Computed values

pristine p(2×2)-reconstructed Si(100) with buckled dimers, surface Si atom (bonded to 3 Si, and to N of the adsorbate; 0.4 Å below the adsorbate-free surface's top heavy atom) beside the adsorbed product of the step Hf(NEtMe)4 → Hf(NEtMe)3* + NEtMe*, surface concentration Γ = 0.85 nm⁻² by HSE06 ΔSCF on r2SCAN+rVV10 geometries (remark: its lab check passed, but had no case like this; the product may have lower forms) => BE(Si 2p3/2) relative to E_vac of the surface prior to adsorption (single-line experimental calibration) 105.01 eV, ΔEB(Si 2p3/2) relative to the substrate line 0.72 eV
amorphous SiO2 with 4.1 Si-CH3 per nm², surface Si atom (bonded to 2 O and C, and to F of the adsorbate; 1.9 Å below the adsorbate-free surface's top heavy atom) beside reacted BF3 (split into CH3BF2 (with CH3 from the slab, with no bond to the surface) and F (on Si)), coverage 0.69 per nm² by r2SCAN ΔSCF on r2SCAN+rVV10 geometries (remark: its lab check passed, but had no case like this; one small patch, and a learned potential made the glass; other products may be lower) => BE(Si 2p3/2) relative to E_vac of the surface prior to adsorption (single-line experimental calibration) 107.74 eV, ΔEB(Si 2p3/2) relative to the substrate line -0.35 eV, Si 2p3/2 BE shift from the substrate line (initial-state part only) -0.46 eV, core-hole screening contribution to the Si 2p3/2 BE shift relative to the substrate signal 0.11 eV